Simulation summary

the reaction cyclo[CCHCHCHCHCH]* + O* → cyclo[CCCHCHCHCH]* + OH* on Ir(111) | rev-vdW-DF2 | C-H distance in the transition state (breaking bond): 2.31 Å | H-O distance in the transition state (forming bond): 0.98 Å | magnitude of the transition state's imaginary frequency (rigid slab): 162 cm-1 | net Bader charge on the adsorbate in the transition state: -0.76 e | zero-point correction to the forward barrier: -0.04 eV
the reaction CH3* → CH2* + H* on Ru(0001) precovered with 6.9 CH3 per nm², 1.02 nm² cell | rev-vdW-DF2 | C-H distance in the transition state (breaking bond): 1.72 Å | magnitude of the transition state's imaginary frequency (rigid slab): 720 cm-1 | net Bader charge on the adsorbate in the transition state: -0.40 e | zero-point correction to the forward barrier: -0.12 eV
H-transfer step from adsorbed N(CH3)3 to the Cu(111) surface, N(CH3)3* → CH3N(CH2)CH3* + H* | rev-vdW-DF2 | C-H distance in the transition state (breaking bond): 2.06 Å | magnitude of the transition state's imaginary frequency (rigid slab): 49 cm-1 | net Bader charge on the adsorbate in the transition state: 0.19 e | zero-point correction to the forward barrier: -0.19 eV
reaction Rh(acac)(CO)2* → Rh(CH3C(O)CHC(CH2)O)(CO)2* + H* on Rh(111) precovered with 23.5 B per nm², 1.57 nm² cell, acac: acetylacetonate | rev-vdW-DF2 (remark: the layer has a lower arrangement that the search missed; the barrier may be too high, as the path starts above the reactants' lowest state; the surface itself rearranges; the search may have missed a lower arrangement of the layer) | C-H distance in the transition state (breaking bond): 1.75 Å | magnitude of the transition state's imaginary frequency (rigid slab): 696 cm-1 | net Bader charge on the adsorbate in the transition state: -3.04 e | zero-point correction to the forward barrier: -0.13 eV
H-transfer step from adsorbed CH3C(CH2)CH2 to the Mo(321) surface, CH3C(CH2)CH2* → CH3C(CH)CH2* + H* | rev-vdW-DF2 | C-H distance in the transition state (breaking bond): 1.50 Å | magnitude of the transition state's imaginary frequency (rigid slab): 894 cm-1 | net Bader charge on the adsorbate in the transition state: -1.04 e | zero-point correction to the forward barrier: -0.18 eV
*CHCHCCH → *CHCHCC + *H on the Co/Si-terminated CoSi2(110) facet | rev-vdW-DF2 | C-H distance in the transition state (breaking bond): 1.66 Å | magnitude of the transition state's imaginary frequency (rigid slab): 961 cm-1 | net Bader charge on the adsorbate in the transition state: -2.30 e | zero-point correction to the forward barrier: -0.21 eV
the reaction CH3CH2CH2C* → CH3CH2CHC* + H* on Si-terminated TiSi(210) (axes b < c < a) | rev-vdW-DF2 | C-H distance in the transition state (breaking bond): 1.69 Å | magnitude of the transition state's imaginary frequency (rigid slab): 920 cm-1 | net Bader charge on the adsorbate in the transition state: -1.56 e | zero-point correction to the forward barrier: -0.16 eV
*CH2 → *CH + *H on the Hf/N-terminated HfN(100) facet | rev-vdW-DF2 (remark: the program warned about an electronic state) | C-H distance in the transition state (breaking bond): 1.71 Å | magnitude of the transition state's imaginary frequency (rigid slab): 907 cm-1 | net Bader charge on the adsorbate in the transition state: -0.59 e | zero-point correction to the forward barrier: -0.09 eV
the reaction cyclo[CH2CH2CH2CH2CH2]* → cyclo[CH2CH2CH2CH2CH]* + H* on Si-terminated IrSi(011) (axes b < a < c) | rev-vdW-DF2 | C-H distance in the transition state (breaking bond): 1.44 Å | magnitude of the transition state's imaginary frequency (rigid slab): 1192 cm-1 | net Bader charge on the adsorbate in the transition state: -0.26 e | zero-point correction to the forward barrier: -0.13 eV
the reaction CH3NCH2* → CH2NCH2* + H* on Si-terminated tetragonal WSi2(112) | rev-vdW-DF2 | C-H distance in the transition state (breaking bond): 1.60 Å | magnitude of the transition state's imaginary frequency (rigid slab): 677 cm-1 | net Bader charge on the adsorbate in the transition state: -1.35 e | zero-point correction to the forward barrier: -0.15 eV